Simulation summary

C (Fd-3m), Al on C's site, charge -1, no free-carrier scattering, 1e20 defects/cm³ / HSE06 (partly with r2SCAN force constants) + T-matrix and Boltzmann transport (remark: the same calculation in r2SCAN missed its lab check on dopants that give free carriers) / lattice thermal conductivity κ_L at room temperature for a boundary mean free path of 20 nm: 63.0 W/(m·K) / lattice thermal conductivity κ_L at room temperature for a boundary mean free path of 100 nm: 171 W/(m·K) / lattice thermal conductivity κ_L at room temperature for a boundary mean free path of 1000 nm: 378 W/(m·K)
reaction Ni(cyclo[CCHCHCHCH])* → Ni* + cyclo[CCHCHCHCH]* on Ni/Si-terminated NiSi(111) / rev-vdW-DF2 (remark: this method missed its lab check; the saddle is mainly another motion than the bond's breaking) / energy barrier for the surface reaction from the adsorbed initial state: 0.93 eV
NH2 on an a-InGaZnO4 surface with an OH density of 6.9 nm⁻², molecular adsorption, coverage 0.86 nm⁻² / r2SCAN+rVV10 (remark: one small patch, and a learned potential made the glass; the surface is metastable, as it has a lower form; a bond of the surface opens) / minimum N-Zn distance between adsorbate N and surface Zn: 1.99 Å / shortest N-H···O hydrogen bond length, from adsorbate H to acceptor O: 1.73 Å / largest N-H bond length change upon adsorption: 0.025 Å
otherwise H-terminated Si(001)-(2×1), reaction SiH2* → Si* + H2(g) (elimination from an adsorbed fragment; the group's H leaves with one of its own H atoms) bridging neighbouring atoms of two dimers in one row (Si and Si), cell cross-section 2.36 nm² parallel to the surface / transition-state theory on HSE06-D3(BJ)//r2SCAN+rVV10 (remark: not checked against measurements) / log₁₀ of the first-order rate constant for barrier crossing at 400 °C, in s⁻¹: -0.8 / log₁₀ of the first-order rate constant for barrier crossing at 600 °C, in s⁻¹: 2.5 / log₁₀ of the first-order rate constant for barrier crossing at 800 °C, in s⁻¹: 4.6 / log₁₀ of the first-order rate constant for barrier crossing at 1000 °C, in s⁻¹: 6.1
amorphous In-Ga-Zn-O (In:Ga:Zn = 2:1:2), Zn atom (bonded to 4 O; 3.79 Å from the defect) at an O vacancy (charge +2; the missing O was bonded to 2 In and 2 Zn; nearest metals Zn at 1.8 Å, In at 2.3 Å, Zn at 2.9 Å, In at 2.9 Å and Zn at 3.2 Å) / HSE06 on r2SCAN geometries (remark: such values missed their lab check; a learned potential made the glass) / ⁶⁷Zn quadrupolar coupling constant C_Q: 19.4 MHz
Cu2O(100) model of the Cu native oxide, with 5.6 bridging OH sites per nm², reaction O-H* + Ru(tmm)(CO)3 → O-Ru(CO)3(tmm·H)* (Ru(tmm)(CO)3 = tricarbonyl(trimethylenemethane)ruthenium) at a full inhibitor layer of butylphosphonic acid (bound by BuPO3H2 + OH* → PC4H10O3* + H2O; 5.6 per nm²), less one molecule per cell,, 1.43 nm² surface unit cell, gas-phase pressure of 10 Pa / transition-state theory on r2SCAN+rVV10 (remark: not checked against measurements; from a constrained structure, not a true saddle; the reference layer relaxed to a lower form; with estimated vibrations) / lg(A/s⁻¹) for the forward reaction of the adsorbed reactant, T = 250 °C: 12.9 / log10 of the first-order rate constant for reaction of the adsorbed species, in s⁻¹, at 250 °C: -35.1
isolated neutral Zr–Tl atom pair, lowest-lying electronic state obtained / scalar-relativistic r2SCAN / E(HOMO) at a distance of 0.35 Å: -3.25 eV / E(HOMO) at a distance of 0.4 Å: -2.52 eV / E(HOMO) at a distance of 0.45 Å: -3.18 eV / E(HOMO) at a distance of 0.5 Å: -3.12 eV / E(HOMO) at a distance of 0.6 Å: -3.83 eV / E(HOMO) at a distance of 0.7 Å: -3.77 eV
2H-aluminium nitride, Co-on-Al substitution (Co_Al), each chemical potential set to the energy per atom of the pure element / r2SCAN with HSE06 band edges (remark: not checked against measurements) / formation energy (E_F = E_g/2): 4.39 eV / equilibrium charge state for a mid-gap Fermi level: -1 e
Al(CH3)F2* on Al-terminated RuAl(100) / optB88-vdW//rev-vdW-DF2 (remark: the same calculation in rev-vdW-DF2 missed its lab check) / E_ad (negative = bound): -2.49 eV / ΔE_f [Al(s), CH4(g), HF(g), H2(g) reference]: -4.83 eV
baddeleyite (zirconium(IV) oxide), Si-on-Zr substitution (Si_Zr), charge -1, spin 1/2, about C1 symmetry, nucleus: Zr with 7 O at 2.04 to 2.28 Å, 3.46 Å from the atom with the most spin / HSE06 / ⁹¹Zr quadrupole coupling constant C_Q: -18.3 MHz / η: 0.67 / Voronoi spin population of the atom: 0.011 electrons / integrated s spin density inside the atomic PAW sphere: 0.002 electrons / l = 1 component of the spin population in the atom's PAW sphere: 0.001 electrons / atomic d spin population ρ_d (PAW sphere): 0.009 electrons
the gas-phase dissociative ionization e⁻ + WOCl4(SMe2) → WCl4(SMe2)⁺ + O + 2 e⁻ / r2SCAN-D4//ωB97X-D3(BJ) (remark: not checked against measurements) / minimum energy thermochemically required for the reaction at 0 K: 13.26 eV
Sc3PbC (Pm-3m), r2SCAN structure / HSE06 / v_F (Fermi-surface average): 4.18 ×10⁵ m/s
diamond-cubic germanium, substitutional O (O_Ge), N↑ − N↓ equivalent to 1 μB at q = -1 and 0 μB at q = -2 / r2SCAN (remark: it has rearranged away from the named sites; such values missed their lab check) / photoluminescence linewidth at 0 K for recombination of a valence-band hole with the defect in charge state -2: 0.08 eV
aqueous-phase reaction between H2O2 and GaCl2(NH2)(H2O) forming GaCl2(ONH2)(H2O) and H2O, purely implicit solvation in pure water, undissociated molecules at 1 M / r2SCAN-D4/SMD//B3LYP-D4 (remark: checked against only a few measurements) / reaction free energy at 25 °C: -75.4 kJ mol⁻¹
Ruddlesden–Popper (RP) compound Ca2TiO4, Pbca, epitaxial (001) film, biaxial strain -2%, axes a ≤ b referred to the ideal Ruddlesden-Popper cell / PBEsol on r2SCAN+rVV10 geometries (remark: not checked against measurements) / average BEC of Ca along a: 2.31 e / mean Born charge of calcium in the b direction: 2.31 e / average Born effective charge of Ca along the c axis: 2.75 e / average BEC of Ti along a: 6.96 e / mean Born charge of titanium in the b direction: 6.96 e / average Born effective charge of Ti along the c axis: 5.11 e
slab of Pca2_1 HfO2(111) in contact on both sides with the V face of short-circuited VN(111) electrodes, 6-cation-layer film, NaCl-type VN coherently strained to it, single domain, atomically abrupt interfaces, cubic fluorite as the polarization reference / PBEsol with a finer k-mesh on r2SCAN+rVV10 geometries (remark: the same calculation in HSE06 missed its lab check; the electrode is strained by up to 7.3%; an electrode reconstructed) / electron barrier Φ_e at the interface with negative bound polarization charge: 1.17 eV / n-type Schottky barrier with polarisation pointing towards the interface: 1.32 eV / hole SBH at the interface on the tail side of the polarization vector: 3.20 eV / hole injection barrier at the electrode to which the polarization points: 3.06 eV